Q: What does RPBE//rev-vdW-DF2 give for the formation of CHCHCHC* and C* from CCHCHCHC* on the Si/Ti termination of C54-TiSi2(131) (cell axes ordered a < b < c)?
A: The activation energy (Ea) relative to the adsorbed reactant state is 1.89 eV.

Q: What does rev-vdW-DF2 give for atomic chlorine adsorbed on ruthenium (0001) with silicon preadsorbed at 15.7 atoms/nm² (1.02 nm² cell) (remark: the layer is metastable)?
A: The d(Cl_ads–Si_surf), shortest is 2.10 Å.

Q: What does optB88-vdW//rev-vdW-DF2 give for SiH2Cl(ads) → SiHCl(ads) + H(ads) on Si-terminated TaSi2(10-12) (remark: the same calculation in rev-vdW-DF2 missed its lab check; further bonds break past the saddle)?
A: The activation energy (Ea) relative to the adsorbed reactant state is 0.06 eV.

Task: estimate the r²SCAN+rVV10 result for an inhibitor layer of (dimethylamino)trimethylsilane (bound by SiMe3(NMe2) → SiC5H14N* + ½ H2) on clean Co(0001) surface (1.47 nm² cell, 0.7 molecules per nm²).
Answer: surface coverage θ from the molecules' van der Waals radii 0.28, diameter of the largest gap in the layer 7.5 Å and average layer height above the surface, taken at the molecules' uppermost atoms 5.9 Å